When ordered GaSb0.25P0.75 in P-43m, cubic is calculated with MACE-MPA-0 (machine-learned potential), the energy of mixing from GaP and GaSb in the F-43m structure is 53.11 meV/atom.